Calculated properties

IrO₂ (P4₂/mnm), Cl interstitial (Clᵢ), competing low-energy geometry, Cl_O plus the kicked-out O in an off-lattice position, Cl coordination: 3 Ir + 4 O, d(Cl–nearest ideal O site) = 0.26 Å | r2SCAN | shortest Cl-Ir distance 2.17 Å | shortest Cl-O distance 2.57 Å
the aqueous cleavage of the Sc-N bond of ScF2(H2O)-NHSc(OH)2(H2O) (a cluster model of ScN) by H3PO4, 3 further explicit waters, etchant at 1 mol/L, an alternative to the lowest path found, a path on which the metal first binds the new group | ωB97M-V/SMD//B3LYP-D4 (remark: this method missed its lab check; the metal has fewer neighbors than in many solids, so may react far more easily than its film; the metal may hold too few waters; ωB97M-V's barriers on metals are below measured ones; forms with a further bridge, which can be much lower, were left out) | Gibbs energy barrier at 25 °C (largest rise from the reactants or any minimum reached first) 64.2 kJ/mol
bare, unpassivated (1̄11) surface of the monoclinic polymorph of HfO₂, Si atom (in C3H9Si; bonded to 3 C, and to O of the surface) of reacted SiMe3F (split into C3H9Si (on O) and F (on Hf)), coverage 0.76 × 10¹⁴ cm⁻² | HSE06 ΔSCF on r2SCAN+rVV10 geometries (remark: its lab check passed, but had no case like this; other products may be lower) | core-level Si 2p3/2 binding energy (from the vacuum level of the adsorbate-free surface, calibrated to one measured line) 106.12 eV
amorphous Si₂N₂O surface with 1.7 NH₂/nm², 3.4 OH/nm² and 3.4 NH/nm², etch step (*NH)(*O)Si(OH)2 + H2O(g) → (*O)Si(OH)3 + *NH2 (H2O breaking the Si-N back bond, with a neighbouring group of the surface as the proton's relay; once the site has reacted with 1 H2O), surface Si with pre-reaction bonds to O of 1.62, 1.63 and 1.66 Å and to N of 1.71 Å, of which the 1.71 Å one breaks, lateral cell area 1.18 nm² | HSE06-D3(BJ)//r2SCAN+rVV10 (remark: not checked against measurements; one patch of a glass that a learned potential made; one site of one small amorphous model; the surface is metastable, as it has a lower form) | adsorption energy before reaction (negative if bound) -0.73 eV | reaction energy (from the separated reactants to the product, at the best site found) 0.82 eV
monoclinic ZrO₂, Li dopant on a Zr site (Li(Zr)), charge -1, C1 symmetry, local vibrational mode: the only one, mainly a stretch of O-O | PBEsol at r2SCAN's lattice (remark: its lab check passed, but had no case like this) | harmonic wavenumber 871 cm-1
polar orthorhombic (Pca21) Hf₀.₅Zr₀.₅O₂ with La on 6.25% of the cation sites and H on 3.12% of the anion sites, fully relaxed, one Hf₁₅Zr₁₅La₂O₆₂H₂ SQS, uniform switching through the tetragonal P4_2/nmc structure | r2SCAN+rVV10 | volume per cation site (at the transition state) 34.24 Å³ | computed band gap (at the transition state) 4.58 eV
(111) surface of CdF₂, reaction Cd(OCH3)2* → Cd vacancy + Cd(OCH3)2(g) at a top Cd atom (originally bonded to 7 F), 1.50 nm^2 surface supercell | HSE06-D3(BJ)//r2SCAN+rVV10 (remark: not checked against measurements; a state may be metastable) | desorption energy of the etch product 4.51 eV
reaction TiCpCl3* → Ti(cyclo[CCHCHCHCH])Cl3* + H* on Al-terminated γ-TiAl(110) precovered with 6.6 H per nm², cell cross-section 1.37 nm^2 | rev-vdW-DF2 (remark: this method missed its lab check on clean surfaces' barriers; the layer rearranges into a lower form than its reference; the layer has a lower arrangement that the search missed; counts from the reactant's rearranged layer; the top may be too high, as its layer is in a higher form than the reactant's) | activation barrier from the adsorbed reactant 1.29 eV
clean (111) surface of aluminum, C atom (bonded to H, O and 2 C) of intact adsorbed iPrOH, coverage 0.91 × 10¹⁴ cm⁻² | PBEsol ΔSCF on r2SCAN+rVV10 geometries (remark: not checked against measurements; the hole is probably overscreened in this small cell) | core-level C 1s binding-energy shift (relative to C bonded to H, O and 2 C in gaseous iPrOH, after adding the adsorbate-free surface's work function) -0.85 eV
short-circuited TiN(111)/Al₀.₆₇Sc₀.₃₃N(0001)/TiN(111) capacitor with a wurtzite film and Ti-terminated electrodes, 8 cation planes thick, ordered alloy with zigzag chains of the rarer cation, rock-salt TiN strained to fit the film, abrupt single-domain model, with 1/3 N removed and 1/3 O added for each outermost cation at its top interface, polarized away from the top interface, planes counted from the interface that the polarization points away from | r2SCAN+rVV10 (remark: not checked against measurements; the electrode is strained by up to 5.6%) | out-of-plane polar cation-anion offset in cation plane 8 0.57 Å
α-quartz SiO₂ (P3₂21), S-vacancy pair (S(O)–v(Si)), charge -1, spin 1/2, about C1 symmetry, nucleus: O with 2 Si at 1.61 to 1.65 Å, 4.6 Å from the atom with the most spin | HSE06 (remark: this charge is never the stable one) | isotropic ¹⁷O hyperfine coupling a -3.68 MHz | axial ¹⁷O hyperfine coupling b (A∥ = a + 2b) -2.12 MHz | quadrupole coupling eQVzz/h of ¹⁷O -5.34 MHz | field-gradient asymmetry η 0.28 | net spin on the atom (in its Voronoi cell) 0.011 electrons | net p spin on the atom (in its PAW sphere) 0.009 electrons
manganese interstitial in hydrogenated silicon nitride glass (SiN:H), 20 at.% hydrogen, averaged over the lowest-energy site in each cell | r2SCAN (remark: not checked against measurements; the glass is a bond-switching model; the guest binds to a flaw of the glass in some cells) | transition level above valence band (+2/0) 1.49 eV
Br-covered Si(001)-2×1, neutral Bi atom on Si's site, 2.36 nm² cell | RPBE//r2SCAN+rVV10 (remark: r2SCAN+rVV10 missed its lab check) | segregation energy from the ninth atomic layer to the top atomic layer (negative if favourable) -0.68 eV | segregation energy from the ninth atomic layer to the second atomic layer (negative if favourable) -0.20 eV | segregation energy from the ninth atomic layer to the third atomic layer (between the dimer rows) (negative if favourable) -0.14 eV | segregation energy from the ninth atomic layer to the third atomic layer (under a dimer row) (negative if favourable) 0.06 eV | segregation energy from the ninth atomic layer to the fourth atomic layer (between the dimer rows) (negative if favourable) -0.18 eV | segregation energy from the ninth atomic layer to the fourth atomic layer (under a dimer row) (negative if favourable) 0.10 eV
amorphous InGaO_x (In/Ga = 1/5), Ga atom (with a share of the trapped electrons; neighbours O at 1.84, 1.86 and 1.92 Å; nearest metal Ga at 2.42 Å; 2.21 Å from the defect) at an O vacancy (charge 0; the missing O was bonded to 3 Ga; nearest metals Ga at 1.7 Å, Ga at 2.2 Å, Ga at 2.2 Å, Ga at 3.4 Å and Ga at 3.5 Å) | LAK on r2SCAN geometries (remark: such values missed their lab check; a learned potential made the glass; includes a lasting rearrangement of the glass) | quadrupole coupling C_Q of ⁷¹Ga -27.8 MHz | field-gradient asymmetry η 0.41
amorphous GaZnO_x (Ga/Zn = 1/1), O atom (neighbours Ga at 1.81 Å (which has 4 O), Ga at 1.85 Å (4 O), Zn at 1.98 Å (5 O)), pristine structure from quench run 1, 1 eV line broadening, absolute energy scale set by the measured peak of ZnO | LAK with a full core hole on r2SCAN geometries (remark: such values missed their lab check; a learned potential made the glass) | onset of the O K-edge absorption (where the cross-section reaches 0.25 Mb) 532.45 eV | centroid of the O K-edge absorption (over 528 to 548 eV) 538.68 eV | peak energy of the O K-edge absorption (1st of 2 peaks) 536.7 eV | peak energy of the O K-edge absorption (2nd of 2 peaks) 540.5 eV
(2×1)-reconstructed Si₀.₅Ge₀.₅(100) with each dimer atom capped by a single Cl, Al atom (in C2H6Al; bonded to 2 C, and to 2 Cl of the surface) of reacted AlMe3 (split into C2H6AlCl (with Cl from the slab, on Cl) and CH3 (on Si)), coverage 0.82 × 10¹⁴ cm⁻² | r2SCAN+rVV10 (remark: one random arrangement of the alloy; other products may be lower) | shortest bond length Al-C 1.94 Å | longest bond length Al-C 1.95 Å | shortest bond length Al-Cl (to the surface) 2.20 Å | longest bond length Al-Cl (to the surface) 2.41 Å | height above the adsorbate-free surface's top heavy atom 1.3 Å
amorphous In-Ga-Zn oxide (In:Ga:Zn = 5:1:3), Ga atom (bonded to 4 O at 1.79 to 1.94 Å), defect-free, quenched sample 5 | r2SCAN (remark: such values missed their lab check; a learned potential made the glass; the sign means little, as η is near 1) | quadrupole coupling C_Q of ⁷¹Ga -20.3 MHz | field-gradient asymmetry η 0.96
dysprosium- and tantalum-doped TiO₂ anatase (1 Dy and 1 Ta in place of titanium in 16 formula units), lowest-energy config. found, stress σ = 0, s.g. P1, ideal anatase axes a ≤ b | LDA (remark: the same calculation in r2SCAN+rVV10 missed its lab check; the cell is polar, so this may be a frozen ferroelectric's response) | soft-mode frequency along a 35 cm-1 | soft-mode frequency along b 247 cm-1 | soft-mode frequency along c 320 cm-1 | soft-mode share of the ionic permittivity along a 0.26 | soft-mode share of the ionic permittivity along b 0.46 | soft-mode share of the ionic permittivity along c 0.26
one antimony atom on an unsupported, defect-free monolayer of 1T-ZrS₂, at the lowest-energy site | r2SCAN+rVV10 | distance from the sheet's mid-plane 3.85 Å | Bader charge of Sb 0.55 e | shortest Sb-S distance 2.42 Å
Ga dangling-bond site backed by three N and substituted with Ge, near the interface of Si₃N₄ on the polar orientations of GaN, depth 0.6 Å in the GaN, Ga-polar (0001) face against Si₃N₄, interface 1 | HSE06 (remark: one site in one model) | net spin moment (charge state 0) 0.00 μB | length of the Ge atom's shortest bond, to N (charge state 0) 2.012 Å | intrinsic atomic orbital (IAO) charge of the Ge atom (charge state 0) 0.59 e
anatase TiO2 (I41/amd), Co on Ti's site, net spin 2 μB at charge +1 and 1 μB at charge 0 | DD-r2SCAN (remark: the same atoms are lower as another defect; a lower electronic state was found; the carrier changes its orbital on the way; such barriers missed their lab check, and real ones can be far lower) | Marcus capture barrier (electron capture at charge +1) 0.71 eV
CH₃N(CH)CH₃* on Al-terminated D0₂₃ (tI16) ZrAl₃(110) | rev-vdW-DF2 (remark: this method missed its lab check) | formation energy (against CH4(g), NH3(g) and H2(g)) 2.67 eV
amorphous InGaO_x (In/Ga = 1/2), O atom (bonded to 1 In and 2 Ga; 2.68 Å from the defect) at interstitial H (charge +1; as a hydroxyl; nearest metals Ga at 2.4 Å, Ga at 2.5 Å, In at 2.5 Å, Ga at 2.6 Å and In at 2.8 Å) | r2SCAN (remark: such values missed their lab check; a learned potential made the glass) | quadrupole coupling C_Q of ¹⁷O 5.59 MHz | field-gradient asymmetry η 0.31
bixbyite Y₂O₃, N dopant on an O site (N(O)), N↑ − N↓ equivalent to 0 μB at q = +1 and 1 μB at q = 0 | DD-r2SCAN (remark: one charge is never the lowest (negative U); the spin is unsure) | transition level above valence band (+1/0) 1.87 eV | transition level below conduction band (+1/0) 4.94 eV
O-deficient site (V_O) with added N close to the a-HfO₂/a-In₂O₃ interface, in the amorphous HfO₂, 2.0 Å away from interface 1 | HISS (remark: one site in one model; a metastable level in HSE06; the defect moves or rebonds away from this site; includes a wider rearrangement of the stack; the same calculation in HSE06 missed its lab check) | transition level above valence band of amorphous In2O3 (+4/+3) 2.82 eV | transition level above valence band of amorphous In2O3 (+3/+2) 2.15 eV
rutile GeO₂, N-N pair (N(O)–N(O)), charge +1, spin 1/2, about C1 symmetry, nucleus: Ge with 4 O at 1.78 to 1.91 Å and 2 N at 1.92 Å, 1.92 Å from the atom with the most spin | PBEsol on HSE06 geometries (remark: this charge is never the stable one; the isotropic part lacks core polarization) | isotropic ⁷³Ge hyperfine coupling a 11.5 MHz | axial ⁷³Ge hyperfine coupling b (A∥ = a + 2b) -0.76 MHz
non-crystalline GeSe, reaction Ge-Se + HF → Ge-F + H-Se of one molecule with one Ge-Se bond, no molecule present yet, one scissile bond of 2.55 Å chosen for a low-energy TS, Ge to be attacked linked to 2 Se, leaving-group Se linked to 2 Ge at 107° to that bond | r2SCAN+rVV10 (remark: a learned potential made the glass) | Bader charge of the attacked Ge 0.72 e | Bader charge of the leaving Se -0.62 e
amorphous GaZnO_x (Ga/Zn = 1/2), Zn atom (bonded to 4 O; 3.88 Å from the defect) at interstitial H (charge -1; as a hydroxyl; nearest metals Zn at 2.4 Å, Zn at 2.4 Å, Ga at 2.5 Å, Zn at 2.9 Å and Zn at 3.1 Å) | r2SCAN (remark: such values missed their lab check; a learned potential made the glass; metals trap two of the electrons, and in HSE06 such forms are almost never as stable as charge +1; includes a lasting rearrangement of the glass) | quadrupole coupling C_Q of ⁶⁷Zn -23.6 MHz | field-gradient asymmetry η 0.66
additional rhodium atom in the amorphous Ta₃N₅ matrix, defect charge +1, energetically preferred site of each cell, arithmetic mean over cells | r2SCAN (remark: a learned potential made the glass) | Bader charge of Rh 0.48 e | net spin moment 0.0 μB
reaction Hf(MeCp)* + H* → Hf* + MeCpH* on Si-terminated HfSi(210) (axes b < c < a), MeCpH: 1-methylcyclopentadiene | harmonic transition-state theory on rev-vdW-DF2 (remark: this method missed its lab check on barriers; only an estimate, as no saddle converged) | log10 of the forward rate constant in s⁻¹ (200 °C, per site at unit coverages) -17.3 | log10 of the forward rate constant in s⁻¹ (300 °C, per site at unit coverages) -11.9 | log10 of the forward rate constant in s⁻¹ (400 °C, per site at unit coverages) -8.1 | log10 of the backward rate constant in s⁻¹ (300 °C, per site at unit coverages) 8.2
zircon (ZrSiO₄), Sr dopant on a Si site (Sr(Si)) | r2SCAN (remark: this charge state isn't settled) | distance from the Sr atom to its nearest neighbour, O (charge +1) 2.27 Å | displacement of the Sr atom from the lattice site (charge +1) 0.86 Å
β-phase ZrF₄(100) with a single added ZrF₄ unit, reaction Zr* + 4 F* + Htfac(g) → ZrF3(tfac)(g) + HF(g) (tfac = trifluoroacetylacetonate) at the added Zr atom (originally bonded to 6 F), 1.54 nm^2 surface supercell | r2SCAN+rVV10 (remark: this method missed its lab check on which materials etch) | overall reaction energy per atom removed 1.91 eV